Computed values

PBEsol on rescaled r2SCAN geometries run on copper (space group Fm3̄m), substitutional W-F pair (both on Cu sites), 108-site supercell, 4.11 Å apart, on lattice sites 3.57 Å apart, sharing no host neighbours (remark: the same calculation in r2SCAN missed its lab check on indium's pairs in Cu and Ag) finished: binding energy (positive for attraction) = -0.018 eV
rev-vdW-DF2 on r2SCAN+rVV10 geometries run on one Cr atom on an ideal, vacancy-free InSe ML membrane (freestanding) (remark: the same calculation in r2SCAN+rVV10 missed its lab check) finished: adsorption energy at the most stable site, relative to the isolated atom (positive = bound) = 1.74 eV
RPBE on r2SCAN+rVV10 geometries run on isolated Y atom on suspended pristine bilayer SiO₂ (hexagonal) (remark: the same calculation in r2SCAN+rVV10 missed its lab check) finished: adsorption energy at the most stable site, relative to the isolated atom (positive = bound) = 0.84 eV
rev-vdW-DF2 on r2SCAN+rVV10 geometries run on one Ir atom on free-standing monolayer h-BN with a six-atom hole (one ring) (remark: the same calculation in r2SCAN+rVV10 missed its lab check) finished: adsorption energy at the most stable site, relative to the isolated atom (positive = bound) = 7.34 eV, energy of the most strongly bound site measured from the adatom state on the pristine sheet = -6.34 eV